Calculated properties

solid Os(C7H7O)(C5H5) (C7H7O has SMILES CC([O-])=C1C=CC=C1), hypothetical P21/c molecular crystal with 4 formula units in the primitive cell, packing taken from the Ru analog | r²SCAN+rVV10//rev-vdW-DF2 (remark: the same calculation in rev-vdW-DF2 missed its lab check on differences between like compounds) | sublimation energy excluding zero-point and thermal contributions: 122.2 kJ mol⁻¹ | enthalpy of sublimation at 298 K: 115.9 kJ mol⁻¹
missing oxygen atom near the interface of o-HfO2(100) on a-SiO2, site in the amorphous SiO2 film, 4.6 Å off interface 2, CN = 2 (Si) | HISS (remark: one site in one model; shallow levels aren't counted) | most stable charge state for EF at the valence band maximum of orthorhombic HfO2: 2 e | lowest-formation-energy charge state at the CBM of orthorhombic HfO2: 0.00 e
Si(100)-(2×1), with one H on each dimer atom, reaction Si-H* + Zr(NMe2)4 → Si-NMe2* + ZrH(NMe2)3 (ligand's swap with surface hydrogen), 1.18 nm² cell | rev-vdW-DF2//r²SCAN+rVV10 (remark: not checked against measurements) | Ea (from the adsorbed state): 0.64 eV | energy of the activated complex with the isolated reactants taken as zero: -0.05 eV | back-reaction barrier from the surface-bound products: 0.54 eV | overall activation energy (maximum energy increase from any state to any later state, including desorption): 1.08 eV
hydroxylated α-cristobalite SiO2(101) (single silanols, 4.9 OH/nm²), O atom (in C5O5W; bonded to C; 4.8 Å above the adsorbate-free surface's top heavy atom) of the adsorbed product of the step W(CO)6 → W(CO)5* + CO, areal coverage of 0.61 per square nanometer | r²SCAN on r²SCAN+rVV10 geometries (remark: the product may have lower forms) | ground-state Bader charge of O: -1.16 e | q_Bader(O) with the core hole (hole charge included): -0.68 e | Bader electrons gained by the adsorbate upon core-hole creation (overestimates the charge transfer): 0.07
Si-Si scission of SiF3-SiH2BH3⁻ by HF2⁻, aqueous phase, B:Si cluster model, 3 further explicit waters, etchant at 1 mol/L | LC-ωPBE-D3(BJ)/SMD//B3LYP-D4 (remark: this method missed its lab check; continuum solvation is poor at so high a charge) | Gibbs free energy of the reactant complex relative to the separated reactants at 25 °C: 36.1 kJ mol⁻¹ | ΔG of the product complex vs. separated reactants (25 °C): -113.1 kJ mol⁻¹
wurtzite GaN, complex formed by Li at the Ga position and a Be interstitial defect, charge +1, spin 1/2, about Cs symmetry, nucleus: Ga with 4 N at 1.93 to 1.95 Å, 1.95 Å from the atom with the most spin, mean of 2 alike | DFT-HSE06 (remark: the isotropic part lacks core polarization) | ⁶⁹Ga isotropic hyperfine coupling: -102 MHz | b(⁶⁹Ga) (axial hf term, A∥ = a + 2b): 1.25 MHz
wurtzite InN (P63mc), Y on In's site, neutral, 1e20 defects/cm³ | HSE06 (partly with r²SCAN force constants) + T-matrix and Boltzmann transport (remark: the same calculation in r2SCAN missed its lab check) | ⟨τph-def⁻¹⟩ at 0.5 THz (IFC perturbation only): 0.015 ns⁻¹ | ⟨τph-def⁻¹⟩ at 1 THz (IFC perturbation only): 0.22 ns⁻¹ | ⟨τph-def⁻¹⟩ at 1.5 THz (IFC perturbation only): 1.1 ns⁻¹ | ⟨τph-def⁻¹⟩ at 2 THz (IFC perturbation only): 3.8 ns⁻¹ | ⟨τph-def⁻¹⟩ at 3 THz (IFC perturbation only): 12 ns⁻¹ | ⟨τph-def⁻¹⟩ at 4 THz (IFC perturbation only): 4.2 ns⁻¹
aqueous cleavage of the Si-As bond of SiH2(OH)-AsH2 (a cluster model of arsenic-doped silicon) by water (helped by H3PO4), 1 M etchant, +3 explicit H2O, direct reaction, no adduct formed | ωB97M-V/C-PCM//B3LYP-D4 (remark: this method missed its lab check) | free energy of activation ΔG_act (25 °C, max. rise from reactants or any prior minimum): 96.9 kJ mol⁻¹ | common logarithm of the transition-state theory (TST) rate per bond per second in 1 molar etchant at 25 °C: -4.2
single P-for-Si substitution 3.4 Å under the mixed Si–Ti termination of TiSi(210), axis convention b < c < a | rev-vdW-DF2 (remark: this method missed its lab check on pure metals) | ΔE_sub (P from PH3(g) − 3/2 H2(g), Si to Si(s)): -0.92 eV | segregation energy relative to the equivalent site 5.0 Å below the surface (negative if this site is favored): -0.07 eV
reaction Ru(dmpd)2(g) + 7/3 H2O(g) → Ru(s) + 11/6 Hdmpd(g) + 7/6 CO2(g) + 7/3 H2(g), Hdmpd: 2,4-dimethyl-1,3-pentadiene, dmpd: 2,4-dimethylpentadienyl | ωB97M(2) with measured sublimation enthalpies (remark: the same calculation in ωB97M-V missed its lab check) | change in enthalpy on reaction, ΔH, at 298 K: 0.43 eV
amorphous In-Ga oxide (In:Ga = 2:1), O atom (bonded to 3 In and 1 Ga; 3.55 Å from the defect) at interstitial H (charge -1; as a hydroxyl; nearest metals Ga at 2.4 Å, In at 2.6 Å, Ga at 2.8 Å, In at 3.0 Å and In at 3.1 Å) | DFT-r2SCAN (remark: such values missed their lab check; a learned potential made the glass; metals trap two of the electrons, and in HSE06 such forms are almost never as stable as charge +1) | ¹⁷O NMR quadrupolar coupling parameter C_Q: -2.12 MHz | asymmetry ηQ of the quadrupole coupling tensor: 0.35
4H-SiC (P63mc, no. 186), Mo at the Si position, 4H polytype, charge 0, spin 1, on the quasi-cubic site of Si, about C3v symmetry, nucleus: Si with 4 C at 1.87 to 1.90 Å, 3.04 Å from the atom with the most spin, mean of 3 alike | r²SCAN on HSE06 geometries | Voronoi spin population of the atom: 0.018 electrons
HfO2(001) (monoclinic, fluorinated, bridging F: 7.6 nm⁻²), Cl atom (in Cl3Si; bonded to Si, and to Hf of the surface) of reacted SiCl4 (split into Cl3Si (on Hf and O) and Cl (on Hf)), areal coverage of 0.95 per square nanometer | r²SCAN+rVV10 (remark: one of several forms of this termination; the surface is metastable, as it has a lower form; other products may be lower) | internuclear distance of the chlorine-silicon bond: 2.09 Å | bond length between adsorbate Cl and surface Hf: 2.81 Å | vertical offset Δz from the highest non-H atom of the pre-adsorption surface: 1.4 Å
F/1H-MoS2 (one F atom, pristine free-standing monolayer), at the maximum of the minimum-energy path through the sheet | rev-vdW-DF2 on r²SCAN+rVV10 geometries (remark: bonds of the sheet break open) | total magnetic moment: 1 μB
β-phase PbF2(111), reaction Pb* + F* + HNMe2(g) → Pb(NMe2)* + HF(g) at a top Pb atom (originally bonded to 7 F), simulation cell with a 1.35 nm² cross-section parallel to the surface | rev-vdW-DF2//r²SCAN+rVV10 (remark: not checked against measurements; may include a rearrangement of the surface) | reaction energy of ligand uptake: 1.73 eV
Mo (Im-3m, no. 229), (100) cleavage through a layer of substitutional Ru on Mo sites, 2.52 Ru atoms/nm² (1 per 4 primitive surface cells), charge-neutral supercell, cleaved between atomic layers 1.58 Å apart | r²SCAN+rVV10 on r²SCAN geometries (remark: the same calculation in r2SCAN missed its lab check; r2SCAN probably overstates the clean faces' magnetism) | segregation energy per Ru atom from the bulk to the relaxed fracture surface (negative for an embrittler): -1.20 eV | relative change in relaxed W_sep vs. the pure crystal: -6.5 %
the reaction Ni(iPr-dad)2* → Ni(CH3CH(CH3)NCHCHNC(CH3)CH3)(iPr-dad)* + H* on Ni/Si-terminated NiSi(111) precovered with 2.6 H per nm², 1.54 nm² cell, iPr-dad: 1,4-diisopropyl-1,4-diazabutadiene | optB88-vdW//rev-vdW-DF2 (remark: the same calculation in rev-vdW-DF2 missed its lab check on clean surfaces' barriers; it binds differently on the clean surface) | ETS(covered) − ETS(clean), both relative to the gas phase: 0.44 eV
β-Si3N4(0001) functionalized with 6.0 NH2 and 6.0 NH per square nanometer, reaction N-H* + Ta(NtBu)(NMe2)3 → N-Ta(NtBu)(NMe2)2* + HNMe2 (first ligand exchange), calculated in a cell of 1.50 square nanometers | RPBE//r²SCAN+rVV10 (remark: not checked against measurements) | E(pre-reaction complex) − E(surface) − E(gas-phase reactant): 0.54 eV | reaction energy with reactants and products at infinite separation: 0.49 eV | reaction energy from isolated reactants to adsorbed products (before desorption): 1.78 eV | desorption energy of the gas-phase product: -1.29 eV
interstitial Cl in non-crystalline In-Ga oxide of metal ratio In:Ga = 1:1, relative to ½Cl2 with EF at the conduction band minimum, for a site whose q = -1 configuration is chloride, Cl bridging two In atoms at 2.43 and 2.95 Å | DFT-r2SCAN (remark: a learned potential made the glass; not checked against measurements; one site in one model) | formation energy at charge -1: -0.71 eV
SiO2 on (11-20) 4H-SiC, Si atom (bonded to 3 C at 1.86 to 1.97 Å; 1.8 Å from the defect's centre; 7.1 Å into the 4H-SiC from the interface) at a C vacancy (charge 0; 6.9 Å into the 4H-SiC from the interface) in a stack | DFT-HSE06 (remark: one small model of the interface) | q_Si (IAO, ground state): 0.76 e
reaction Ni(CH3C(O)CHC(CH2)O)(acac)* → Ni(acac)* + CH3C(O)CHC(CH2)O* on Al-terminated NiAl(100), acac: acetylacetonate | optB88-vdW//rev-vdW-DF2 (remark: this method puts whole depositions too far uphill) | ΔEr (each adsorbed species calculated separately): -1.15 eV
amorphous oxide with a metal composition of In:Ga:Zn = 1:4:1, O atom (of a hydroxyl; neighbours Ga at 1.90 Å (which has 4 O), Ga at 2.05 Å (5 O); H at 0.984 Å; 0.98 Å from the defect) at interstitial H (charge +1; as a hydroxyl; nearest metals Ga at 2.4 Å, Ga at 2.4 Å, Ga at 2.8 Å, Zn at 3.0 Å and Ga at 3.1 Å), broadening width 1 eV, energies corrected to reproduce the experimental peak in ZnO | r²SCAN with a full core hole (remark: not checked against measurements; a learned potential made the glass) | oxygen K-shell absorption cross-section σ at the spectrum's only peak: 1.85 Mb
Al3 Ga1 P4 (P-43m, no. 215), W at the Al position, ordered phase of the alloy | r²SCAN with HSE06 band edges | ZPL energy for hole capture by the 0 charge state: 1.45 eV | Franck-Condon shift dFC for capture of a hole by a center of charge 0: 0.09 eV | photoluminescence linewidth at room temperature for recombination of a valence-band hole with the defect in charge state 0: 0.16 eV
B4 ZnO, complex formed by a Zn vacancy and a H interstitial defect, spin magnetic moments of 1 and 0 μB in charge states 0 and -1, respectively | DFT-r2SCAN (remark: depends on the cell's size; such barriers missed their lab check, and real ones can be far lower) | height of the crossing point above the initial-state minimum in the configuration coordinate diagram, electron capture at q = 0: 0.51 eV | Marcus barrier height for electron trapping at the defect with charge 0: 0.66 eV | classical hole trapping barrier from configuration-coordinate potential energy curves, defect charge -1 before capture: 0.00 eV | activation barrier for capture of a hole at charge -1, Marcus model: 0.00 eV
the gas-phase dissociation LaCl3(NCMe) → LaCl2(NCMe) + Cl, NCMe: acetonitrile | CCSD(T)//ωB97X-D3(BJ) (remark: not checked against measurements) | bond dissociation energy at 0 K: 5.11 eV
non-crystalline Al2O3 carrying 7.2 OH per nm² of surface, surface Al atom (bonded to 5 O, and to O of the adsorbate; 1.8 Å below the adsorbate-free surface's top heavy atom) beside intact adsorbed 2,2,6,6-tetramethyl-3,5-heptanedione (enol), areal coverage of 0.45 per square nanometer | r²SCAN ΔSCF on r²SCAN+rVV10 geometries (remark: its lab check passed, but had no case like this; one small patch, and a learned potential made the glass; the surface is metastable, as it has a lower form; its calibration, in a metal, may not carry over) | binding energy Eb of the aluminum 2p3/2 level with respect to the vacuum level of the surface without adsorbates (calibrated to one measured line): 80.04 eV
a-InGaO (In:Ga = 3:1), In atom (neighbours O at 2.11, 2.13, 2.20, 2.30 and 2.38 Å; H at 1.81 Å; nearest metal In at 3.22 Å; 1.81 Å from the defect) at an O vacancy holding two H (charge 0; as two H on metals; the missing O was bonded to 4 In; nearest metals In at 2.2 Å, In at 2.2 Å, In at 2.2 Å, In at 2.4 Å and In at 3.7 Å) | HSE06 ΔSCF on r²SCAN geometries (remark: not checked against measurements; a learned potential made the glass) | ΔBE(In 3d) relative to the In mean in the defect-free film: 0.07 eV
Al4 As1 Sb3 (P-43m, no. 215), H interstitial defect, chemically ordered alloy, elemental reservoirs (Δμi = 0 for all species) | DFT-HSE06 (remark: a lower state may be missing; not checked against measurements) | formation energy ΔEf with the Fermi level at the center of the bandgap: 1.12 eV | energetically most favorable charge state, Fermi level halfway between VBM and CBM: -1 e | formation energy E_f of the defect with charge +1 for a Fermi level at the top of the valence band: 0.62 eV | formation energy E_f of the defect with charge -1 for a Fermi level at the top of the valence band: 1.83 eV
CoAl (Pm-3m), Br migration by the interstitial mechanism, under 1 bar each of HBr and H2, as if the solution stayed dilute and no compound formed | RPBE + harmonic transition-state theory on rescaled r²SCAN geometries and vibrations (remark: not checked against measurements; run without spin, though r2SCAN would give the crystal moments; the small cell strains the interstitial, raising its energy; the small cell strains the saddle, raising its energy) | log₁₀[Φ/(atoms m⁻¹ s⁻¹)] at 100 °C: -123.7 | log₁₀[Φ/(atoms m⁻¹ s⁻¹)] at 400 °C: -61.1 | log₁₀[Φ/(atoms m⁻¹ s⁻¹)] at 800 °C: -31.9
N migration toward the interior of rhodium at its stepped (211) surface, 1.4 × 10¹⁴ N atoms/cm², from the preferred adsorption site to the preferred site up to 2.15 Å below the surface | rev-vdW-DF2 (remark: this method missed its lab check) | overall activation barrier Ea (not ZPE-corrected): 1.56 eV | shift in activation energy due to zero-point vibrations: -0.01 eV | attempt frequency ν0 (T = 300 °C): 7.2e+12 s⁻¹
CO2 on clean Ta-terminated θ-TaN(0001), coverage 1.12 per nm², reacted: split into O (on Ta) and CO (on Ta), 1 C-O bond opened | r²SCAN+rVV10 (remark: this method missed its lab check; the surface is metastable, as it has a lower form; other products may be lower) | reaction energy for chemisorption from the gas, with reaction at the surface (negative = exothermic): -5.89 eV
step NH2* + O* → NH* + OH* on ZrSi2(021) in the setting with c < a < b, Si-terminated | harmonic transition-state theory on optB88-vdW//rev-vdW-DF2 (remark: the same calculation in rev-vdW-DF2 missed its lab check on barriers) | log10 of the forward rate constant in s⁻¹ at 200 °C, per site at unit coverages: 3.4 | log10 of the forward rate constant in s⁻¹ at 300 °C, per site at unit coverages: 5.0 | log10 of the forward rate constant in s⁻¹ at 400 °C, per site at unit coverages: 6.1 | log10 of the backward rate constant in site⁻¹ s⁻¹ at 300 °C and unit coverages: 9.5